First-principles data

Task: estimate the transition-state theory on ωB97M-V//r2SCAN+rVV10 result for (1,3-cyclohexadiene)(methylcyclopentadienyl)iridium adsorbed on a full inhibitor layer of (dimethylamino)trimethylsilane (bound by SiMe3(NMe2) + H* → SiC3H9* + C2H7N; 0.7 per nm²) on methylated a-SiO2 (SiOCH model) with 2.8 Si-CH3 and 1.4 OH per nm² (1.45 nm² cell) (remark: not checked against measurements; one patch of a glass that a learned potential made; the slab may have a lower form; with estimated vibrations).
Answer: Ea(molecular desorption, 250 °C) in the Arrhenius rate law 0.64 eV, 150 °C rate constant for desorption as the intact molecule, as log10(k/s⁻¹) 10.6, 250 °C rate constant for desorption as the intact molecule, as log10(k/s⁻¹) 12.1 and 350 °C rate constant for desorption as the intact molecule, as log10(k/s⁻¹) 13.0

Task: estimate the r2SCAN+rVV10 result for (cyclopentadienyl)tris(dimethylamido)hafnium adsorbed on a full inhibitor layer of (dimethylamino)dimethyl(octyl)silane (bound by SiMe2(nOct)(NMe2) → SiC12H28N* + ½ H2; 1.3 per nm²) on bare Cu(111) (1.48 nm² cell).
Answer: smallest separation between an Hf atom of the molecule and an H atom of an inhibitor 3.36 Å, height of the precursor's Hf relative to the undisturbed layer's topmost non-H atom 1.8 Å and Bader charge of the adsorbate 0.01 e

Q: What does HSE06-D3(BJ)//r2SCAN+rVV10 give for bis(acetylacetonato)dioxomolybdenum adsorbed on a full inhibitor layer of acetic acid (bound by AcOH + OH* → C2H3O2* + H2O; 5.4 per nm²), less one molecule per cell, on amorphous Al2O3 with 7.2×10¹⁴ OH/cm² (1.11 nm² cell) (remark: not checked against measurements; one patch of a glass that a learned potential made; the reference layer relaxed to a lower form; the slab has a lower form)?
A: The adsorption energy for molecular (undissociated) adsorption, negative if favorable is -1.21 eV.

Task: estimate the transition-state theory on HSE06-D3(BJ)//r2SCAN+rVV10 result for the reaction O-H* + Hf(NMe2)4 → O-Hf(NMe2)3* + HNMe2 (Hf(NMe2)4 = tetrakis(dimethylamido)hafnium) at a full inhibitor layer of bis(dimethylamino)dimethylsilane (bound by SiMe2(NMe2)2 + H* → SiC4H12N* + C2H7N; 2.8 per nm²), less one molecule per cell, on wurtzite CoO(0001) with 5.7 bridging OH per nm² (a model of cobalt's native oxide) (1.40 nm² cell, gas at 10 Pa) (remark: not checked against measurements; from a constrained structure, not a true saddle; with estimated vibrations).
Answer: log10 of the net rate per site in s⁻¹ at 150 °C, ignoring competing reactions -3.9, log10 of the net rate per site in s⁻¹ at 250 °C, ignoring competing reactions -4.2 and log10 of the net rate per site in s⁻¹ at 350 °C, ignoring competing reactions -4.4

Q: What does transition-state theory on rev-vdW-DF2//r2SCAN+rVV10 give for the reaction O-H* + HfI4 → O-HfI3* + HI at a full inhibitor layer of bis(dimethylamino)dimethylsilane (bound by SiMe2(NMe2)2 + H* → SiC4H12N* + C2H7N; 1.7 per nm²), less one molecule per cell, on amorphous HfO2 with 6.7×10¹⁴ OH/cm² (1.19 nm² cell, gas at 10 Pa) (remark: not checked against measurements; from a constrained structure, not a true saddle; one patch of a glass that a learned potential made; other bonds change too; the top may be a constrained point on the way into the layer; with estimated vibrations)?
A: The log10 of the rate constant of the reverse reaction in s⁻¹ at 250 °C is 3.1.

Q: What does transition-state theory on optB88-vdW//r2SCAN+rVV10 give for the reaction [C8H18O3P]H* + Hf(NMe2)4 → [C8H18O3P]Hf(NMe2)3* + HNMe2 (Hf(NMe2)4 = tetrakis(dimethylamido)hafnium) at a full inhibitor layer of octylphosphonic acid (bound by OctPO3H2 → PC8H18O3* + ½ H2; 5.4 per nm²) on clean W(110) surface (1.48 nm² cell, gas at 10 Pa) (remark: not checked against measurements; from a constrained structure, not a true saddle; the final products' energy is unknown; with estimated vibrations)?
A: The log10 of the net rate per site in s⁻¹ at 150 °C, ignoring competing reactions is -105.3, the log10 of the net rate per site in s⁻¹ at 250 °C, ignoring competing reactions is -86.5 and the log10 of the net rate per site in s⁻¹ at 350 °C, ignoring competing reactions is -73.7.

Q: What does transition-state theory on rev-vdW-DF2//r2SCAN+rVV10 give for the reaction MoCl5 → MoCl4* + Cl* at a full inhibitor layer of acetylacetone (enol) (bound by Hacac + OH* → C5H7O2* + H2O; 3.1 per nm²) on amorphous Ta2O5 with 4.7×10¹⁴ OH/cm² (1.27 nm² cell, gas at 10 Pa) (remark: not checked against measurements; from a constrained structure, not a true saddle; one patch of a glass that a learned potential made; other bonds change too; the slab has a lower form; with estimated vibrations)?
A: The log10 of forward reaction events per site per second at 400 °C, disregarding the reverse reaction is 1.1.

Task: estimate the transition-state theory on rev-vdW-DF2//r2SCAN+rVV10 result for the reaction HfCp2Me2 → C12H15Hf* + H* (by C-H scission; HfCp2Me2 = bis(cyclopentadienyl)dimethylhafnium) at a full inhibitor layer of butanal (bound by butanal → C4H7O* + ½ H2; 3.8 per nm²), less one molecule per cell, on clean Ru(0001) surface (1.57 nm² cell, gas at 10 Pa) (remark: not checked against measurements; an unconfirmed saddle; with estimated vibrations).
Answer: Arrhenius activation energy for reaction from the adsorbed state (250 °C) 0.05 eV, log10 of the forward rate constant from the adsorbed state (s⁻¹) at 250 °C 10.1, log10 of the rate constant of the reverse reaction in s⁻¹ at 250 °C 7.6 and log10 of the reaction probability at 250 °C -1.3

Task: estimate the transition-state theory on r2SCAN+rVV10 result for tetrakis(dimethylamido)hafnium adsorbed on RuO2(110) (clean surface) (1.18 nm² cell, gas at 10 Pa) (remark: r2SCAN+rVV10's magnetism here may be an artefact).
Answer: log10(equilibrium coverage) of the molecularly adsorbed species at 250 °C, as a fraction of sites and with reactions neglected 0.0

Q: What does HSE06-D3(BJ)//r2SCAN+rVV10 give for the reaction Mo(cht)(CO)2* + H2 → Mo(cht)(CO)(H2)* + CO on amorphous MoO3 with 4.1 OH per nm² (a model of molybdenum's native oxide), carrying the product of Mo(cht)(CO)3 → Mo(cht)(CO)2* + CO (1.46 nm² cell) (remark: not checked against measurements; from a constrained structure, not a true saddle; one patch of a glass that a learned potential made; the precursor's own reaction is doubtful)?
A: The apparent barrier (transition state vs. separated reactants) is 0.45 eV.

Task: estimate the rev-vdW-DF2//r2SCAN+rVV10 result for the reaction Ru(cymene)(chd·H)* + H2 → Ru(chd·H)(H2)* + cymene (with the co-reactant's H-H bond parted) on amorphous Si3N4 with 4.3 NH2 and 4.3 NH per nm², carrying the product of N-H* + Ru(cymene)(chd) → N-Ru(cymene)(chd·H)* (1.16 nm² cell) (remark: not checked against measurements; its edge-sharing tetrahedra may be unusually reactive; one patch of a glass that a learned potential made; the reference surface relaxed to a lower form; the slab has a lower form; the surface rearranged as it relaxed).
Answer: energy of the adsorbed products relative to the separated reactants -0.44 eV, ΔE_rxn (separated reactants → separated products) 0.30 eV and gaseous product desorption energy 0.74 eV

Q: What does transition-state theory on optB88-vdW//r2SCAN+rVV10 give for the reaction [C6H6N]* + Ru(acac)2(CO)2 → [C6H6N]Ru(acac)2(CO)* + CO (Ru(acac)2(CO)2 = bis(acetylacetonato)dicarbonylruthenium) at a full inhibitor layer of aniline (bound by aniline → C6H6N* + ½ H2; 4.5 per nm²) on TiN(100) (clean surface) (1.78 nm² cell, gas at 10 Pa) (remark: not checked against measurements; from a constrained structure, not a true saddle; with estimated vibrations)?
A: The log10 of the forward rate constant from the adsorbed state (s⁻¹) at 250 °C is -47.1.